{"compound": "In2S2Te", "space_group": "I4/mmm", "method": "PBE+D3(BJ)", "heat of formation [eV atom⁻¹]": -0.2}
{"compound": "GeGa2Sb2Te7", "space_group": "P3m1", "method": "DFT-LDA", "heat of formation [eV atom⁻¹]": -0.1}
{"compound": "Nb6BiSb", "space_group": "Pm-3", "method": "r2SCAN meta-GGA", "atomic volume [Å³ per atom]": 19}
{"compound": "SnGeS2", "space_group": "Cmc21", "method": "rev-vdW-DF2", "direction-averaged hole mass m_h (harmonic mean) [m_0]": 0.352}